Calculated properties

Formula, Case, Method, Remark, Activation barrier (from the adsorbed state) [eV], Transition-state energy (relative to the separated reactants) [eV], Reverse barrier (from the adsorbed products) [eV], "Overall barrier (largest rise from any state to a later one, desorption included) [eV]"
(101)-oriented alpha-cristobalite SiO₂ with a silanol number of 4.9 OH/nm2 (all single silanols), "reaction Mg-O-H* + LaCp3 → Mg-O-La(C5H5)2* + CpH (next cycle's ligand exchange; following O-H* + MgCp2 → O-Mg(C5H5)* + CpH and then O-Mg(C5H5)* + H2O → O-Mg(OH)* + CpH; the grafted Mg is bonded to two O and one OH of the surface), A_cell = 1.63 nm²", rev-vdW-DF2//r²SCAN+rVV10, r2SCAN+rVV10 missed its lab check on barriers; the reference surface relaxed to a lower form; the starting fragment isn't quite the equation's, 0.39, -0.83, 0.50, 0.39